First-principles data

Crystal & Symmetry & Theory & Result \\
\hline
In$_3$Te & R-3m, No. 166 & r2SCAN+rVV10 & free-carrier plasma frequency 6.08 eV; root mean square (RMS) electron velocity on the Fermi surface 10.5 ×10⁵ m/s; product of resistivity and mean free path 14.4 ×10⁻¹⁶ Ω m²; lowest plasma frequency ω$_p$ 5.99 eV; maximum plasma frequency 6.26 eV; electrical resistivity times electron mean free path (ρ·λ) for transport along the best axis 13.1 ×10⁻¹⁶ Ω m² \\
ZrRhIr$_2$ & P4/mmm, No. 123 & r2SCAN & free-carrier plasma frequency 6.16 eV; root mean square (RMS) electron velocity on the Fermi surface 5.84 ×10⁵ m/s; product of resistivity and mean free path 8.08 ×10⁻¹⁶ Ω m²; lowest plasma frequency ω$_p$ 5.74 eV; maximum plasma frequency 6.36 eV; electrical resistivity times electron mean free path (ρ·λ) for transport along the best axis 7.61 ×10⁻¹⁶ Ω m² \\
NbW & Fd-3m & r2SCAN & free-carrier plasma frequency 7.96 eV; root mean square (RMS) electron velocity on the Fermi surface 7.86 ×10⁵ m/s; product of resistivity and mean free path 6.76 ×10⁻¹⁶ Ω m² \\
LaRuRhP2 & I-4m2 & r2SCAN & free-carrier plasma frequency 3.92 eV; root mean square (RMS) electron velocity on the Fermi surface 5.54 ×10⁵ m/s; product of resistivity and mean free path 18.3 ×10⁻¹⁶ Ω m²; lowest plasma frequency ω$_p$ 3.82 eV; maximum plasma frequency 4.11 eV; electrical resistivity times electron mean free path (ρ·λ) for transport along the best axis 15.2 ×10⁻¹⁶ Ω m² \\
NbNiAuAl & P4mm & r2SCAN & free-carrier plasma frequency 6.27 eV; root mean square (RMS) electron velocity on the Fermi surface 5.43 ×10⁵ m/s; product of resistivity and mean free path 7.56 ×10⁻¹⁶ Ω m²; lowest plasma frequency ω$_p$ 4.50 eV; maximum plasma frequency 6.99 eV; electrical resistivity times electron mean free path (ρ·λ) for transport along the best axis 6.21 ×10⁻¹⁶ Ω m² \\
HfZrCu$_2$ & P4/mmm, No. 123 & r2SCAN & free-carrier plasma frequency 4.16 eV; root mean square (RMS) electron velocity on the Fermi surface 4.29 ×10⁵ m/s; product of resistivity and mean free path 13.5 ×10⁻¹⁶ Ω m²; lowest plasma frequency ω$_p$ 3.28 eV; maximum plasma frequency 4.54 eV; electrical resistivity times electron mean free path (ρ·λ) for transport along the best axis 11.5 ×10⁻¹⁶ Ω m² \\
BaAg$_4$F$_{12}$ & Im-3m, No. 229 & r2SCAN & free-carrier plasma frequency 3.63 eV; root mean square (RMS) electron velocity on the Fermi surface 5.27 ×10⁵ m/s; product of resistivity and mean free path 20.4 ×10⁻¹⁶ Ω m² \\
Ba$_2$AgAu$_3$As$_4$ & P-4m2, No. 115 & r2SCAN & free-carrier plasma frequency 3.73 eV; root mean square (RMS) electron velocity on the Fermi surface 5.39 ×10⁵ m/s; product of resistivity and mean free path 20.9 ×10⁻¹⁶ Ω m²; lowest plasma frequency ω$_p$ 2.04 eV; maximum plasma frequency 4.34 eV; electrical resistivity times electron mean free path (ρ·λ) for transport along the best axis 15.9 ×10⁻¹⁶ Ω m² \\
Sr$_4$Ag$_3$Zn & Pmm2, No. 25 & r2SCAN & free-carrier plasma frequency 3.69 eV; root mean square (RMS) electron velocity on the Fermi surface 5.41 ×10⁵ m/s; product of resistivity and mean free path 21.5 ×10⁻¹⁶ Ω m²; lowest plasma frequency ω$_p$ 3.09 eV; maximum plasma frequency 4.41 eV; electrical resistivity times electron mean free path (ρ·λ) for transport along the best axis 15.7 ×10⁻¹⁶ Ω m² \\
Y$_3$RhPt$_2$In$_2$Ge & Amm2, No. 38 & r2SCAN & free-carrier plasma frequency 3.57 eV; root mean square (RMS) electron velocity on the Fermi surface 4.17 ×10⁵ m/s; product of resistivity and mean free path 17.8 ×10⁻¹⁶ Ω m²; lowest plasma frequency ω$_p$ 2.67 eV; maximum plasma frequency 4.61 eV; electrical resistivity times electron mean free path (ρ·λ) for transport along the best axis 11.0 ×10⁻¹⁶ Ω m² \\
Ti2RhGa & F-43m & r2SCAN & free-carrier plasma frequency 2.60 eV; root mean square (RMS) electron velocity on the Fermi surface 2.57 ×10⁵ m/s; product of resistivity and mean free path 21.1 ×10⁻¹⁶ Ω m²; spin polarisation of the current 85 % \\
Sr$_3$Au$_6$Sn$_5$ & Pmmn, No. 59 & r2SCAN & free-carrier plasma frequency 3.34 eV; root mean square (RMS) electron velocity on the Fermi surface 5.25 ×10⁵ m/s; product of resistivity and mean free path 26.1 ×10⁻¹⁶ Ω m²; lowest plasma frequency ω$_p$ 2.58 eV; maximum plasma frequency 4.17 eV; electrical resistivity times electron mean free path (ρ·λ) for transport along the best axis 16.5 ×10⁻¹⁶ Ω m² \\
Dy$_2$Cr$_2$C$_3$ & C2/m, No. 12 & r2SCAN & free-carrier plasma frequency 2.17 eV; root mean square (RMS) electron velocity on the Fermi surface 2.49 ×10⁵ m/s; product of resistivity and mean free path 27.0 ×10⁻¹⁶ Ω m²; lowest plasma frequency ω$_p$ 1.57 eV; maximum plasma frequency 2.97 eV; electrical resistivity times electron mean free path (ρ·λ) for transport along the best axis 14.7 ×10⁻¹⁶ Ω m² \\
C14 MoBe$_2$ & - & r2SCAN & free-carrier plasma frequency 3.79 eV; root mean square (RMS) electron velocity on the Fermi surface 4.12 ×10⁵ m/s; product of resistivity and mean free path 15.5 ×10⁻¹⁶ Ω m²; lowest plasma frequency ω$_p$ 3.37 eV; maximum plasma frequency 4.51 eV; electrical resistivity times electron mean free path (ρ·λ) for transport along the best axis 11.4 ×10⁻¹⁶ Ω m² \\
La$_4$RhGa & C2/c, No. 15 & r2SCAN & free-carrier plasma frequency 2.07 eV; root mean square (RMS) electron velocity on the Fermi surface 2.49 ×10⁵ m/s; product of resistivity and mean free path 30.7 ×10⁻¹⁶ Ω m²; lowest plasma frequency ω$_p$ 1.76 eV; maximum plasma frequency 2.42 eV; electrical resistivity times electron mean free path (ρ·λ) for transport along the best axis 23.4 ×10⁻¹⁶ Ω m² \\
FePdIrO$_6$ & P-31c, No. 163 & r2SCAN+U & free-carrier plasma frequency 1.59 eV; root mean square (RMS) electron velocity on the Fermi surface 2.03 ×10⁵ m/s; product of resistivity and mean free path 42.9 ×10⁻¹⁶ Ω m²; lowest plasma frequency ω$_p$ 1.34 eV; maximum plasma frequency 1.99 eV; electrical resistivity times electron mean free path (ρ·λ) for transport along the best axis 28.4 ×10⁻¹⁶ Ω m² \\
HfCo6Zn5 & Cmmm & r2SCAN & free-carrier plasma frequency 2.74 eV; root mean square (RMS) electron velocity on the Fermi surface 2.52 ×10⁵ m/s; product of resistivity and mean free path 18.4 ×10⁻¹⁶ Ω m²; lowest plasma frequency ω$_p$ 2.25 eV; maximum plasma frequency 3.49 eV; electrical resistivity times electron mean free path (ρ·λ) for transport along the best axis 11.8 ×10⁻¹⁶ Ω m² \\
Ni3Ir2B2 & C2/m & r2SCAN & free-carrier plasma frequency 4.00 eV; root mean square (RMS) electron velocity on the Fermi surface 2.85 ×10⁵ m/s; product of resistivity and mean free path 10.0 ×10⁻¹⁶ Ω m²; lowest plasma frequency ω$_p$ 3.32 eV; maximum plasma frequency 4.37 eV; electrical resistivity times electron mean free path (ρ·λ) for transport along the best axis 8.92 ×10⁻¹⁶ Ω m² \\
Sc$_2$NbCu & P4/mmm, No. 123 & r2SCAN & free-carrier plasma frequency 4.14 eV; root mean square (RMS) electron velocity on the Fermi surface 3.97 ×10⁵ m/s; product of resistivity and mean free path 11.9 ×10⁻¹⁶ Ω m²; lowest plasma frequency ω$_p$ 3.73 eV; maximum plasma frequency 4.33 eV; electrical resistivity times electron mean free path (ρ·λ) for transport along the best axis 11.0 ×10⁻¹⁶ Ω m² \\
Li8AuCd3 & Cm & r2SCAN & free-carrier plasma frequency 5.71 eV; root mean square (RMS) electron velocity on the Fermi surface 8.01 ×10⁵ m/s; product of resistivity and mean free path 12.9 ×10⁻¹⁶ Ω m²; lowest plasma frequency ω$_p$ 5.30 eV; maximum plasma frequency 6.28 eV; electrical resistivity times electron mean free path (ρ·λ) for transport along the best axis 11.1 ×10⁻¹⁶ Ω m² \\
HfZr$_3$Cu$_2$ & P4mm, No. 99 & r2SCAN & free-carrier plasma frequency 3.39 eV; root mean square (RMS) electron velocity on the Fermi surface 4.07 ×10⁵ m/s; product of resistivity and mean free path 18.8 ×10⁻¹⁶ Ω m²; lowest plasma frequency ω$_p$ 2.82 eV; maximum plasma frequency 3.64 eV; electrical resistivity times electron mean free path (ρ·λ) for transport along the best axis 15.5 ×10⁻¹⁶ Ω m² \\
Ti$_2$GaSb$_3$ & P-4m2, No. 115 & r2SCAN & free-carrier plasma frequency 3.54 eV; root mean square (RMS) electron velocity on the Fermi surface 4.85 ×10⁵ m/s; product of resistivity and mean free path 20.5 ×10⁻¹⁶ Ω m²; lowest plasma frequency ω$_p$ 1.72 eV; maximum plasma frequency 4.17 eV; electrical resistivity times electron mean free path (ρ·λ) for transport along the best axis 14.9 ×10⁻¹⁶ Ω m² \\
D024 TiPt3 & P63/mmc & r2SCAN & free-carrier plasma frequency 1.55 eV; root mean square (RMS) electron velocity on the Fermi surface 2.74 ×10⁵ m/s; product of resistivity and mean free path 72.1 ×10⁻¹⁶ Ω m²; lowest plasma frequency ω$_p$ 1.37 eV; maximum plasma frequency 1.84 eV; electrical resistivity times electron mean free path (ρ·λ) for transport along the best axis 50.1 ×10⁻¹⁶ Ω m² \\
Mg$_4$RhZn & I4/mcm, No. 140 & r2SCAN & free-carrier plasma frequency 6.07 eV; root mean square (RMS) electron velocity on the Fermi surface 7.98 ×10⁵ m/s; product of resistivity and mean free path 11.2 ×10⁻¹⁶ Ω m²; lowest plasma frequency ω$_p$ 5.43 eV; maximum plasma frequency 6.36 eV; electrical resistivity times electron mean free path (ρ·λ) for transport along the best axis 10.6 ×10⁻¹⁶ Ω m² \\
Sc$_2$Rh$_3$Ge$_5$ & Cmc2$_1$, No. 36 & r2SCAN & free-carrier plasma frequency 3.47 eV; root mean square (RMS) electron velocity on the Fermi surface 4.68 ×10⁵ m/s; product of resistivity and mean free path 20.3 ×10⁻¹⁶ Ω m²; lowest plasma frequency ω$_p$ 1.57 eV; maximum plasma frequency 5.15 eV; electrical resistivity times electron mean free path (ρ·λ) for transport along the best axis 9.58 ×10⁻¹⁶ Ω m² \\
ZrTi$_2$Co$_3$ & P4/mmm, No. 123 & r2SCAN & free-carrier plasma frequency 4.04 eV; root mean square (RMS) electron velocity on the Fermi surface 4.07 ×10⁵ m/s; product of resistivity and mean free path 13.1 ×10⁻¹⁶ Ω m²; lowest plasma frequency ω$_p$ 3.12 eV; maximum plasma frequency 4.42 eV; electrical resistivity times electron mean free path (ρ·λ) for transport along the best axis 11.1 ×10⁻¹⁶ Ω m² \\
Ti4CO & I41md & r2SCAN & free-carrier plasma frequency 2.70 eV; root mean square (RMS) electron velocity on the Fermi surface 3.15 ×10⁵ m/s; product of resistivity and mean free path 22.7 ×10⁻¹⁶ Ω m²; lowest plasma frequency ω$_p$ 2.28 eV; maximum plasma frequency 3.39 eV; electrical resistivity times electron mean free path (ρ·λ) for transport along the best axis 14.0 ×10⁻¹⁶ Ω m² \\
Sc$_8$FeAg$_2$ & C2/m, No. 12 & r2SCAN & free-carrier plasma frequency 0.91 eV; root mean square (RMS) electron velocity on the Fermi surface 1.37 ×10⁵ m/s; product of resistivity and mean free path 88.3 ×10⁻¹⁶ Ω m²; lowest plasma frequency ω$_p$ 0.82 eV; maximum plasma frequency 0.99 eV; electrical resistivity times electron mean free path (ρ·λ) for transport along the best axis 78.1 ×10⁻¹⁶ Ω m² \\
Y2NiCu3 & Pmm2 & r2SCAN & free-carrier plasma frequency 4.81 eV; root mean square (RMS) electron velocity on the Fermi surface 4.93 ×10⁵ m/s; product of resistivity and mean free path 11.4 ×10⁻¹⁶ Ω m²; lowest plasma frequency ω$_p$ 4.10 eV; maximum plasma frequency 5.24 eV; electrical resistivity times electron mean free path (ρ·λ) for transport along the best axis 9.74 ×10⁻¹⁶ Ω m² \\
Ba2Ir2Sn2B & C2/m & r2SCAN & free-carrier plasma frequency 2.57 eV; root mean square (RMS) electron velocity on the Fermi surface 4.27 ×10⁵ m/s; product of resistivity and mean free path 33.5 ×10⁻¹⁶ Ω m²; lowest plasma frequency ω$_p$ 1.58 eV; maximum plasma frequency 3.57 eV; electrical resistivity times electron mean free path (ρ·λ) for transport along the best axis 18.3 ×10⁻¹⁶ Ω m² \\
Pd8Sn2As & P4/mmm & r2SCAN & free-carrier plasma frequency 3.22 eV; root mean square (RMS) electron velocity on the Fermi surface 3.80 ×10⁵ m/s; product of resistivity and mean free path 20.5 ×10⁻¹⁶ Ω m²; lowest plasma frequency ω$_p$ 3.14 eV; maximum plasma frequency 3.26 eV; electrical resistivity times electron mean free path (ρ·λ) for transport along the best axis 19.8 ×10⁻¹⁶ Ω m² \\
La$_2$NiPd & Amm2, No. 38 & r2SCAN & free-carrier plasma frequency 4.58 eV; root mean square (RMS) electron velocity on the Fermi surface 5.14 ×10⁵ m/s; product of resistivity and mean free path 12.4 ×10⁻¹⁶ Ω m²; lowest plasma frequency ω$_p$ 3.78 eV; maximum plasma frequency 5.17 eV; electrical resistivity times electron mean free path (ρ·λ) for transport along the best axis 9.60 ×10⁻¹⁶ Ω m² \\